First-principles data

We ran PBE+D3(BJ) on a neutral native Se interstitial in S2 Se2 Ta1 W1 (#187) (supercell of 24 atoms) and found that its electronic density of states near the Fermi level (within about 0.4 eV) is 0.152 states/eV per atom.

We ran DFT (PBE) on Au on the Al site (site 6 of 6) in Al5 Cu1 Ir1 (#187) (with 3.33% gold) and found that its electronic density of states near the Fermi level (within about 0.4 eV) is 0.373 states/eV per atom.

When a substitutional Hf atom in bcc Ta (with 6.25% hafnium) is calculated with optB88-vdW, the electronic density of states near the Fermi level (within about 0.4 eV) is 1.354 states/eV per atom.

We ran DFT (PBEsol) on Zr on the Ti site in Si1 Ti1 (#65) (1-in-16 replacement) and found that its electronic density of states near the Fermi level (within about 0.4 eV) is 0.595 states/eV per atom.

We ran WC on Co2 O5 Sr2 (#123) (remark: doubtful) and found that its electronic density of states near the Fermi level (within about 0.4 eV) is 0.556 states/eV per atom and its spin polarization near the Fermi level is -84.24 %.

When Au substituting for Zn in SrPdZnSi2 (I-4m2) (1 in 5) is calculated with revPBE, the electronic density of states near the Fermi level (within about 0.4 eV) is 0.345 states/eV per atom.

When Sb on the Sn site in a sheet of Hf1 S2 Se2 Sn1 (with 16.7% antimony) is calculated with rev-vdW-DF2 (remark: doubtful), the electronic density of states near the Fermi level (within about 0.4 eV) is 0.178 states/eV per atom.

We ran DFT (PBE) on a neutral missing Y atom in Ga4 Li1 Y1 (#187) (supercell of 36 atoms) and found that its electronic density of states near the Fermi level (within about 0.4 eV) is 0.219 states/eV per atom.